Calculated properties

subsurface interstitial P under the Si-terminated tetragonal WSi2(112) surface, 1.2 P atoms/nm², most stable site up to 2.15 Å deep | rev-vdW-DF2 (remark: this method missed its lab check on pure metals; a host atom moved far off its site; metastable, as a structure with a displaced host atom lies over 1 eV lower) | absorption energy (P taken from gaseous PH3 minus 3/2 H2, negative if exothermic) 3.32 eV | energy relative to P on the surface 4.41 eV
atomic chlorine incorporated interstitially just below the (0001)-oriented Ti surface, 1.9 Cl atoms/nm², most stable site 2.15 to 4.3 Å deep | BEEF-vdW on rescaled rev-vdW-DF2 geometries (remark: the same calculation in rev-vdW-DF2 missed its lab check on pure metals; magnetic, but relaxed without spin) | absorption energy (Cl taken from gaseous HCl minus ½ H2, negative if exothermic) 0.29 eV | energy relative to Cl on the surface 3.01 eV
atomic boron incorporated interstitially just below the (110)-oriented W surface, 1.8 B atoms/nm², most stable site 2.15 to 4.3 Å deep | RPBE on rescaled rev-vdW-DF2 geometries (remark: the same calculation in rev-vdW-DF2 missed its lab check on pure metals) | absorption energy (B taken from gaseous BH3 minus 3/2 H2, negative if exothermic) 1.11 eV | energy relative to B on the surface 2.09 eV
atomic sulfur incorporated interstitially just below the Sc-terminated (010) facet of ScSi, axes c < a < b, 1.7 S atoms/nm², most stable site up to 2.15 Å deep | r2SCAN+rVV10 on rescaled rev-vdW-DF2 geometries (remark: the same calculation in rev-vdW-DF2 missed its lab check on pure metals; run without spin, though it may be magnetic; metastable, as a structure with a displaced host atom lies over 1 eV lower) | absorption energy (S taken from gaseous H2S minus H2, negative if exothermic) 1.79 eV | energy relative to S on the surface 4.08 eV
atomic chlorine incorporated interstitially just below the (110)-oriented Rh surface, 1.6 Cl atoms/nm², most stable site 2.15 to 4.3 Å deep | rev-vdW-DF2 (remark: this method missed its lab check on pure metals; metastable, as a structure with a displaced host atom lies over 1 eV lower) | absorption energy (Cl taken from gaseous HCl minus ½ H2, negative if exothermic) 6.19 eV | energy relative to Cl on the surface 7.62 eV